Calculated properties

With DFT-PBE, we obtain for the (11-20) surface of rhombohedral ordered In0.4Ga0.6As (R3m) (4.2-Å-thick slab) an ionization energy of 5.20 eV. With DFT-r2SCAN, we obtain for the (10-10) surface of wurtzite GaN (P63mc) (11.0 Å film) an ionization energy of 5.95 eV. In experiments on GaN (P63mc), the ionisation energy is 7.5 eV (p-type; sum of electron affinity and band gap). Calculations on a freestanding sheet of 1T-platinum(IV) selenide (P-3m1) (3 layers thick) with DFT-r2SCAN yield an ionization energy of 5.11 eV. With optB88-vdW, we obtain for the (001) surface of monoclinic Al2Si2O7 (C2/c) (8.8-Å-thick slab) an ionization energy of 7.18 eV.